Q: What does r2SCAN on HSE06 geometries give for Ga-site Hf (HfGa) in zinc-blende gallium monophosphide (charge -1, spin 1, about C3v symmetry, nucleus: P with 3 Ga at 2.34 Å and 1 Hf at 2.49 Å, 2.49 Å from the atom with the most spin) (remark: the isotropic part lacks core polarization)?
A: The isotropic hfcc a(³¹P) is -34.5 MHz and the axial hyperfine parameter b of phosphorus-31 (with A∥ = a + 2b) is -0.63 MHz.

Task: estimate the r2SCAN on HSE06 geometries result for a defect pair of N-site F and N-site P (FN–PN) in wurtzite gallium mononitride in P6₃mc (charge +1, spin 1/2, about C1 symmetry, nucleus: P with 4 Ga at 2.22 to 2.25 Å, part of the defect, 2.23 Å from the atom with the most spin) (remark: this charge is never the stable one; the isotropic part lacks core polarization).
Answer: isotropic hfcc a(³¹P) 30.6 MHz and axial hyperfine parameter b of phosphorus-31 (with A∥ = a + 2b) 9.54 MHz

Q: What does DD-PBE0 on HSE06 geometries give for antisite In on the P sublattice (InP) in ZB indium monophosphide (charge +1, spin 3/2, about Td symmetry, nucleus: P with 4 In at 2.55 to 2.56 Å, 8.38 Å from the atom with the most spin, mean of 12 alike) (remark: the isotropic part lacks core polarization)?
A: The isotropic hfcc a(³¹P) is 6.80 MHz and the axial hyperfine parameter b of phosphorus-31 (with A∥ = a + 2b) is 1.84 MHz.